Simulation summary

According to r2SCAN with HSE06 band edges, an interstitial Pd atom (Pd_i) in bixbyite In2O3 (space group Ia-3, no. 206) (remark: a further charge may be stable; a lower state may be missing) has a highest stable charge state of 4 e and a lower limit of the stable charge states of 0.00 e.
At the r2SCAN ΔSCF on r2SCAN+rVV10 geometries level, a Hf atom (in HfI3; bonded to 3 I, and to Si of the surface) of the adsorbed product of the step Si-H* + HfI4 → Si-HfI3* + HI on silicon (100) surface in the 2×1 reconstruction with one hydrogen atom bonded to each dimer atom (coverage 0.85 per nm²) (remark: its lab check passed, but had no case like this; its calibration, in a metal, may not carry over; the product may have lower forms; less sure, as electrons probably drifted into a level that the hole pulls down; less sure for a transition metal in a compound) shows an EB(Hf 4f7/2) (adsorbate-free surface E_vac = 0, calibrated to one experimental line) of 21.36 eV.
At the DFT (r2SCAN) level, the Zn_Cu-C_i pair in Cu (space group Fm-3m, no. 225) (108-site supercell) (remark: not checked against measurements) shows a binding energy of the lowest-energy configuration found (positive = attractive) of 0.006 eV.
At the ωB97M-V/SMD//B3LYP-D4 level, the aqueous wet-etch step in which two HF together break the Si-O bond of the SiO2 model Si(OSiH3)(OH)2-OSiH3 (3 further explicit waters, etchant at 1 mol/L, its parts already together, associative path) (remark: this method missed its lab check; the change with temperature is unreliable) shows a Gibbs free energy of activation ΔG‡ at 80 °C for the greatest climb from the reactants or any previously reached minimum of 72.8 kJ mol⁻¹ and a log10 of the pseudo-first-order Eyring rate constant per bond in s⁻¹ at 80 °C and 1 mol/L preassociated etchant of 2.1.
According to PBEsol ΔSCF on r2SCAN+rVV10 geometries, an N atom (bonded to N and O) of intact adsorbed N2O on HfO2 (amorphous, 6.7 surface OH per nm²) (coverage 0.84 per nm²) (remark: not checked against measurements; one small patch, and a learned potential made the glass; less sure, as electrons probably drifted into a level that the hole pulls down; functionals disagree widely) has a core-level N 1s binding-energy shift (relative to N bonded to N and O in gaseous N2O) of -2.53 eV.
According to ωB97M-V//ωB97X-D3(BJ), the gas-phase oxidative-addition pathway from Co(CO)2(NO) + HCl to CoHCl(CO)2(NO) (remark: this method missed its lab check on transition metals' reaction enthalpies; spin-contaminated; the path may end in a higher isomer of the product) has a ΔH of reaction at 298 K of -22.0 kJ mol⁻¹, a Gibbs free energy change for the reaction at 100 °C and 1 bar of 32.8 kJ mol⁻¹, a Gibbs free energy change for the reaction at 200 °C and 1 bar of 47.9 kJ mol⁻¹, a Gibbs free energy change for the reaction at 300 °C and 1 bar of 63.1 kJ mol⁻¹ and a Gibbs free energy change for the reaction at 400 °C and 1 bar of 78.2 kJ mol⁻¹.
According to HSE06 on r2SCAN geometries, a Ga atom (neighbours O at 1.81, 1.81 and 1.87 Å; nearest metal Ga at 3.14 Å; 1.75 Å from the defect) with the most spin in its sphere at an O vacancy (charge +1; the missing O was bonded to 3 Ga; nearest metals Ga at 1.7 Å, Ga at 2.1 Å, Ga at 2.4 Å, Ga at 3.4 Å and In at 3.6 Å) in amorphous In-Ga-Zn oxide (In:Ga:Zn = 1:4:1) (remark: a learned potential made the glass; this form is never the stable one in HSE06) has a spin-up minus spin-down s-electron count in the atomic PAW sphere of 0.054 electrons, a p component of the local spin magnetization in the PAW sphere of 0.077 electrons and a d spin density integrated over the atom's PAW sphere of 0.011 electrons.
According to DFT (r2SCAN), an In atom (with a share of the trapped electrons; neighbours O at 2.13, 2.23 and 2.39 Å; nearest metal In at 2.99 Å; 3.69 Å from the defect) at interstitial H (charge -1; as a hydroxyl; nearest metals Zn at 2.1 Å, In at 2.5 Å, In at 2.5 Å, In at 2.6 Å and In at 3.2 Å) in amorphous indium zinc oxide with an atomic In:Zn ratio of 5:1 (remark: not checked against measurements; a learned potential made the glass; it may ionize in a larger cell; metals trap two of the electrons, and in HSE06 such forms are almost never as stable as charge +1; without the cell's charged background, about 0.2 eV higher per unit of positive charge; with the core hole its sign may differ) has an initial-state In 1s binding energy relative to the average for indium in the defect-free film of 0.75 eV and an In 1s binding energy shift in the initial-state approximation, relative to the same atom without the defect of 0.03 eV.